DFT-r2SCAN gives copper on the silver site ($\mathrm{Cu_{Ag}}$) in AgAs$_{2}$ (space group P2$_{1}$/c) (1 in 8) a substitution energy of 0.04 eV.
MACE-MPA-0 (machine-learned potential) predicts that indium on the lutetium site ($\mathrm{In_{Lu}}$) in M-type LuO$_{4}$Ta (space group C2/c) (1 in 4) has a substitution energy of 6.17 eV.
DFT-HSE06 predicts that tellurium on the antimony site ($\mathrm{Te_{Sb}}$) (next to 4 Al) in Al$_{3}$GaSb$_{4}$ (space group Amm2) (1 in 16) (remark: doubtful: it includes the strain energy of another functional's geometry) has a substitution energy of 0.68 eV.
DFT-r2SCAN gives carbon on the nitrogen site ($\mathrm{C_{N}}$) in AlNOZn (space group Pca2$_{1}$) (1 in 8) a substitution energy of 4.62 eV.
DFT-PBEsol predicts that B substituting for Zn in Cs3ZnH5 (space group I4/mcm) (1 in 4) has a substitution energy of 0.54 eV.
mBEEF predicts that bromine on the oxygen site ($\mathrm{Br_{O}}$) (site 3 of 4) in NbO$_{5}$V (space group Pnma) (1 in 20) (remark: doubtful: it includes the strain energy of another functional's geometry) has a substitution energy of 2.94 eV.
r2SCAN+D3(BJ)+SOC predicts that strontium on the cesium site ($\mathrm{Sr_{Cs}}$) in Cs$_{2}$H$_{2}$Pd (space group I4/mmm) (1 in 10) (remark: doubtful: it includes the strain energy of another functional's geometry) has a substitution energy of -0.24 eV.
DFT-r2SCAN predicts that germanium on the phosphorus site ($\mathrm{Ge_{P}}$) (site 1 of 2) in PSe$_{3}$Sn (space group Pc) (1 in 8) (remark: doubtful: this method may have relaxed the cell to another structure than the given one) has a substitution energy of 0.62 eV.
PET-OMat-S (machine-learned potential) gives Mn substituting for As in Cu3AsS4 (space group I-42m) (1 in 5) a substitution energy of -1.14 eV.
r2SCAN+D3(BJ) gives Ir substituting for Sb (3-fold site) in stibnite Sb2S3 (space group Pnma) (1 in 24) a substitution energy of 0.82 eV.
DFT-HSE06 gives zinc on the tungsten site ($\mathrm{Zn_{W}}$) in HfSiW (space group Pnma) (1 in 8) a substitution energy of 1.14 eV.
DFT (LDA) predicts that tungsten on the calcium site ($\mathrm{W_{Ca}}$) in CaGe$_{2}$O$_{5}$ (space group P$\bar{1}$) (1 in 4) (remark: doubtful: it includes the strain energy of another functional's geometry) has a substitution energy of 8.75 eV.